| Compound | Functional | Formation enthalpy [eV/atom] | experiment |
|---|---|---|---|
| baddeleyite-type hafnium oxide | B3LYP | -3.8 | formation enthalpy -1144.7 kJ/mol (monoclinic, 298 K) |